DFT (r2SCAN) run on baddeleyite-type ScOF finished: n-type DOS effective mass = 3.5 m_0, NC (300 K) = 1.7e+20 cm⁻³, ΔE to next CB = 0.01 eV, hole effective mass = 1.8 m_0, hole density-of-states effective mass = 8.5 m_0, valence-band effective DOS at 300 K = 6.2e+20 cm⁻³
r2SCAN+U run on Co2 F8 Pb1 Zn1 [P2/m, No. 10] finished: n-type DOS effective mass = 38 m_0, NC (300 K) = 5.8e+21 cm⁻³, energy distance to the next-lowest conduction band with the same spin orientation = 0.03 eV, hole effective mass = 3.1 m_0, hole density-of-states effective mass = 3.0 m_0, valence-band effective DOS at 300 K = 1.3e+20 cm⁻³
r2SCAN+rVV10 run on O2 Rb6 Se1 [C2/m, No. 12] finished: n-type DOS effective mass = 0.39 m_0, NC (300 K) = 6.2e+18 cm⁻³, ΔE to next CB = 1.51 eV, hole effective mass = 7.1 m_0, hole density-of-states effective mass = 12 m_0, valence-band effective DOS at 300 K = 1e+21 cm⁻³
DFT (r2SCAN) run on O14 Pu3 Rb2 Se2 [P-1, No. 2] finished: n-type DOS effective mass = 13 m_0, NC (300 K) = 1.2e+21 cm⁻³, energy distance to the next-lowest conduction band with the same spin orientation = 0.21 eV, absolute energy difference between the majority- and minority-spin conduction band edges = 0.44 eV, hole effective mass = 7.6 m_0, hole density-of-states effective mass = 5.3 m_0